Calculated properties

Sn$_{2}$GeSTe$_{2}$ (space group P3m1, no. 156), neutral Te antisite on the Sn site (Te$_\text{Sn}$) (3-fold site), 24-atom cell by GGA-PBE -> mean outward relaxation of the nearest neighbours around the defect 0.437 Å, maximum displacement of a host atom from its unrelaxed position 0.529 Å